crystal  case  method  remark  result
amorphous In-Ga-Zn-O (In:Ga:Zn = 5:1:6)  Zn atom (neighbours O at 1.94, 1.99, 2.01 and 2.05 Å; nearest metal Zn at 2.72 Å), pristine, quenched model 6  DFT-r2SCAN  not checked against measurements; a learned potential made the glass  initial-state Zn 1s core-level binding energy shift relative to the Zn average in the defect-free film 0.13 eV
amorphous In-Zn oxide (In:Zn = 2:1)  Zn atom (neighbours O at 1.83, 1.84 and 1.93 Å; nearest metal Zn at 3.13 Å; 2.41 Å from the defect) at an O vacancy (charge +2; the missing O was bonded to 1 In and 3 Zn; nearest metals Zn at 1.9 Å, Zn at 2.3 Å, Zn at 2.4 Å, In at 2.5 Å and In at 3.3 Å)  DFT-r2SCAN  not checked against measurements; a learned potential made the glass; without the cell's charged background, about 0.2 eV higher per unit of positive charge; with the core hole its sign may differ  initial-state Zn 1s core-level binding energy shift relative to the Zn average in the defect-free film 0.71 eV; defect-induced initial-state shift in the Zn 1s binding energy of the same atom 1.26 eV